{"compound": "TiSiCO6", "space_group": "P2, no. 3", "method": "DFT-PBEsol", "remark": "doubtful: the cell and its end members may not have kept one structure", "formation energy referenced to the C222 phases of TiSi2O6 and TiC2O6 [meV per atom]": -1.697}